DFT results

Cs3KNa2As2 (C2/m); r2SCAN; mean Na–neighbor distance (2 nearest neighbors): 2.825 Å; mean K–neighbor distance (2 nearest neighbors): 3.334 Å